Calculated properties

* clean (111) surface of copper, Si atom (bonded to 2 O and 2 C) of intact adsorbed SiMe2(OMe)2, areal coverage of 1.14 per square nanometer: r2SCAN ΔSCF on r2SCAN+rVV10 geometries (remark: not checked against measurements) initial-state part of the Si 2p3/2 shift (relative to Si bonded to 2 O and 2 C in gaseous SiMe2(OMe)2, after adding the adsorbate-free surface's work function) 2.02 eV